CaMgSi in P21/m, monoclinic
functional: r²SCAN
elastic constant C44: 48.7 GPa
elastic constant C55: 43.8 GPa
elastic constant C66: 49.9 GPa
elastic constant C15: -2.5 GPa
elastic constant C25: 1.2 GPa
elastic constant C35: 0.5 GPa

LaMg3Ga2 in C2/m, monoclinic
functional: r²SCAN
elastic constant C46: 6.3 GPa

LiLa(CN2)2 in P21/m, monoclinic
functional: r²SCAN
elastic constant C44: 24.0 GPa
elastic constant C55: 22.7 GPa
elastic constant C66: 21.5 GPa
elastic constant C15: 5.1 GPa
elastic constant C25: 4.0 GPa
elastic constant C35: -16.6 GPa

Ni4Cu2Si7 in C2/m, monoclinic
functional: r²SCAN
elastic constant C46: -15.4 GPa

PdSb2O6 in P-31m, trigonal
functional: r²SCAN
elastic constant C11: 304 GPa
elastic constant C12: 149 GPa
elastic constant C13: 80.3 GPa
elastic constant C33: 150 GPa
elastic constant C44: 54.5 GPa
elastic constant C15: 6.9 GPa

Nb2NiCu in P4/mmm, tetragonal
functional: r²SCAN
elastic constant C11: 217 GPa
elastic constant C12: 205 GPa
elastic constant C13: 144 GPa
elastic constant C33: 283 GPa
elastic constant C44: 109 GPa
elastic constant C66: 78.4 GPa

Ba2NbO(PO4)2F in P21
functional: r²SCAN
elastic constant C11: 99.7 GPa
elastic constant C12: 23.3 GPa
elastic constant C13: 31.2 GPa
elastic constant C22: 71.3 GPa
elastic constant C23: 26.5 GPa
elastic constant C33: 100 GPa

FePd3Au2 in Cmmm, orthorhombic
functional: r²SCAN
elastic constant C44: 76.5 GPa
elastic constant C55: 80.1 GPa
elastic constant C66: 35.5 GPa

Pd2PtAgB in P4/mmm, tetragonal
functional: r²SCAN
elastic constant C11: 288 GPa
elastic constant C12: 100 GPa
elastic constant C13: 110 GPa
elastic constant C33: 363 GPa
elastic constant C44: 38.2 GPa
elastic constant C66: 28.9 GPa

AgTeSe4 in P2/c, monoclinic
functional: r²SCAN+rVV10
elastic constant C11: 54.9 GPa
elastic constant C12: 35.7 GPa
elastic constant C13: 33.3 GPa
elastic constant C22: 52.0 GPa
elastic constant C23: 27.5 GPa
elastic constant C33: 54.9 GPa

CuMnIrO6 in C2/c, monoclinic
functional: r²SCAN+U
elastic constant C46: 28.7 GPa

Pb2BiAuTe2S3 in Pmmn, orthorhombic
functional: r²SCAN+rVV10
elastic constant C11: 121 GPa
elastic constant C12: 54.2 GPa
elastic constant C13: 18.0 GPa
elastic constant C22: 91.7 GPa
elastic constant C23: 15.2 GPa
elastic constant C33: 70.9 GPa